DFT results

K2NiO2 (#139) by r2SCAN → net moment 0.40 μB per atom
NiSiSe, (100)-cut slab, with a thickness of about 8 Å by HSE06 → electron affinity 4.61 eV
LaScZn2 (#123), point defect Ca_La, sublattice concentration 1/8 by r2SCAN+D3(BJ)-ATM → substitution energy 0.14 eV
MgZnS2 (#62), (100) slab, slab thickness = 9.4 Å by LDA → calculated smallest direct gap 2.007 eV
Rh5Zn4Si (#123), (110) slab, slab thickness = 8.3 Å by rev-vdW-DF2 → density of states within about 0.2 eV of the Fermi level 0.623 states/eV per atom
BaIr4Ge6 (I-42m), (001) surface, 9.0 Å film by HSE12 (remark: doubtful: it includes the strain energy of another functional's geometry) → surface energy 1.18 J/m²
Zr4CuAu3AlGa3 (#160) by PBEsol → transverse speed of sound in a polycrystal 2.480 km/s, elastic Debye temperature 306.9 K
MnFeS3 (#11) by r2SCAN (remark: doubtful; without LO-TO splitting) → top optical phonon 354 cm⁻¹